DFT results

## MgHf$_2$Ta$_2$C$_2$ (I4/mmm)
r2SCAN meta-GGA results
density: 11.66 g/cm³
energy above competing phases: 43 meV/atom
states at Fermi level: 0.49 per eV per atom

## LiNi$_2$B$_2$ (P4/mbm)
DFT (PBEsol) results
density: 5.91 g/cm³
energy above competing phases: 83 meV/atom
states at Fermi level: 0.41 per eV per atom

## ZnIn$_2$SnO$_6$ (R3)
r2SCAN+rVV10 results
density: 7.10 g/cm³
energy above competing phases: 32 meV/atom
cohesive energy: 4.60 eV/atom

## Ga$_7$Ge$_2$ (C2/m)
r2SCAN meta-GGA results
density: 5.66 g/cm³
cohesive energy: 3.01 eV/atom
states at Fermi level: 0.182 per eV per atom

## K$_3$Na(SeS)(CO$_3$) (P3)
r2SCAN meta-GGA results
density: 2.32 g/cm³
energy above competing phases: 46 meV/atom
cohesive energy: 4.07 eV/atom

## Ni$_2$TiSiO$_6$ (Pna2$_1$)
r2SCAN+U results
density: 4.72 g/cm³
energy above competing phases: 10 meV/atom

## FeSi$_3$ (C2/c)
r2SCAN meta-GGA results
density: 4.08 g/cm³
energy above competing phases: 91 meV/atom
cohesive energy: 4.79 eV/atom
states at Fermi level: 0.26 per eV per atom

## ScFeOs2 (Fm-3m)
r2SCAN meta-GGA results
density: 13.55 g/cm³
energy above competing phases: 337 meV/atom
cohesive energy: 6.21 eV/atom
states at Fermi level: 0.55 per eV per atom

## Cs$_2$TlIn$_2$ (I4/mmm)
r2SCAN+rVV10 results
density: 5.93 g/cm³
energy above competing phases: -20 meV/atom
cohesive energy: 2.14 eV/atom

## ZnS (Pa-3)
r2SCAN meta-GGA results
density: 4.46 g/cm³
cohesive energy: 3.04 eV/atom
observed: ZnS (phase not stated): density = 4 g/cm³ (pigment), cohesive energy = 602 kJ/mol (heats of formation)

## ZnBe4Te5 (I-4)
r2SCAN+rVV10 results
density: 5.24 g/cm³
energy above competing phases: 6 meV/atom
cohesive energy: 3.44 eV/atom

## Au$_3$SeF (P-1)
r2SCAN+rVV10 results
density: 12.05 g/cm³
energy above competing phases: 43 meV/atom
cohesive energy: 3.45 eV/atom
states at Fermi level: 0.14 per eV per atom